DFT results

Formula, Method, Remark, 0 K thermochemical limit for the reaction [eV]
gas-phase ion-pair formation e⁻ + SbH2(SiMe3) → SbH(SiMe3)⁺ (rearranged) + H⁻ + e⁻, PBE0-D3(BJ)//ωB97X-D3(BJ), not checked against measurements, 9.60
gas-phase dissociative ionization e⁻ + Ti(NH2)(NMe2) → Ti(NMe2)⁺ + NH2 + 2 e⁻, r2SCAN-D4//ωB97X-D3(BJ), not checked against measurements; a structure keeps a stray imaginary mode, 9.87
the gas-phase dissociative electron attachment e⁻ + SiCl2(OSiH3) → SiCl2⁻ + SiH3O, B2GP-PLYP-D3(BJ)//ωB97X-D3(BJ), not checked against measurements, 2.75
electron-attachment-induced cleavage of vapor-phase SnHCl into neutral SnH and the atomic chlorine anion, ωB97M-V//ωB97X-D3(BJ), not checked against measurements, 0.26
the gas-phase dissociative ionization e⁻ + SeF5 → SeF4⁺ + F + 2 e⁻, ωB97M-V//ωB97X-D3(BJ), not checked against measurements, 13.61
gas-phase dissociative electron attachment e⁻ + SiCl2(OMe2) → SiCl(OMe2) + Cl⁻, PBE0-D3(BJ)//ωB97X-D3(BJ), not checked against measurements, 0.84
electron-attachment-induced fragmentation of vapor-phase ReS₃ into ReS₂⁻ and neutral S, ωB97M-V//ωB97X-D3(BJ), "not checked against measurements; unsure, as CCSD(T) disagrees", 1.97
gas-phase dissociative electron attachment e⁻ + Co(allyl)(CO)2 → Co(allyl)(CO)⁻ + CO, B2GP-PLYP-D3(BJ)//ωB97X-D3(BJ), not checked against measurements; the double hybrid and the other functionals disagree; spin-contaminated, 2.05
electron-attachment-induced cleavage of vapor-phase InCl₂(OH₂) into neutral InCl(OH₂) and the atomic chlorine anion, B2GP-PLYP-D3(BJ)//ωB97X-D3(BJ), not checked against measurements, -1.53
gas-phase dissociative ionization e⁻ + SiCl2(OEt) → SiCl(OEt)⁺ + Cl + 2 e⁻, CCSD(T)//ωB97X-D3(BJ), not checked against measurements, 11.65
gas-phase DEA reaction e⁻ + RuO → Ru + O⁻, PBE0-D3(BJ)//ωB97X-D3(BJ), not checked against measurements; an atom's spin-orbit lowering may be too small, 3.30
gas-phase dissociative ionization e⁻ + HfMeF2 → HfF2⁺ + CH3 + 2 e⁻, ωB97M-V//ωB97X-D3(BJ), not checked against measurements, 10.73